DFT results

According to HSE06 hybrid DFT, Sc migration by the vacancy mechanism in BN (F-43m) (path: the lowest for long-range travel, on B's site, paired with a vacancy of B, charge -3) (remark: not checked against measurements) has a migration barrier of 4.55 eV, a migration volume (positive if pressure raises the barrier) of 0.2 Å³, a slope of the migration barrier with tensile biaxial strain in the (001) plane (minimum over orientations) of -140 meV/%, a slope of the migration barrier with tensile biaxial strain in the (001) plane (maximum over orientations) of 240 meV/%, a slope of the migration barrier with tensile strain under uniaxial stress along [110] (minimum over orientations) of -211 meV/% and a slope of the migration barrier with tensile strain under uniaxial stress along [110] (maximum over orientations) of 231 meV/%.